Computed values

Within PET-OMAD-S (machine-learned potential), a lead-on-silicon substitution in cubic trinickel silicide (Ni3Si) (Pm-3m) (1 in 8) is found to have a substitution energy of 3.18 eV.

A manganese-on-chromium substitution in trigonal sodium chromium selenide (NaCrSe2) (P-3m1) (1 in 9) was studied in r2SCAN+rVV10, where its substitution energy equals 0.51 eV.

Sb substituting for Ge (site 3 of 4) in GeSiC (P1) (1 in 8) was studied in DFT (PBEsol) (remark: doubtful), where its substitution energy equals 1.09 eV.

A chlorine-on-sulfur substitution (next to 2 Hf and 1 V) in monoclinic hafnium zirconium vanadium sulfide (Hf2ZrVS8) (P2/m) (1 in 16) was studied in HSE06+D3(BJ) (remark: doubtful: it includes the strain energy of another functional's geometry), where its substitution energy equals -1.26 eV.

Within MS-B86bl, an iridium-on-silicon substitution in orthorhombic silicon disulfide (1 in 16) (remark: doubtful: it includes the strain energy of another functional's geometry) is found to have a substitution energy of 3.68 eV.

Within DFT (r2SCAN), Br substituting for S in NiRh2S4 (I41/amd) (1 in 16) is found to have a substitution energy of 0.56 eV.

Within vdW-DF-cx, Hf substituting for Sc (next to 4 Cu, 7 Ga and 4 Sc) in Sc3Cu2Ga3 (Cmcm) (1 in 18) (remark: doubtful: it includes the strain energy of another functional's geometry) is found to have a substitution energy of 0.39 eV.

An oxygen-on-nitrogen substitution in tetragonal U2N2Te (I4/mmm) (1 in 10) was studied in SOGGA (remark: doubtful: it includes the strain energy of another functional's geometry), where its substitution energy equals -2.06 eV.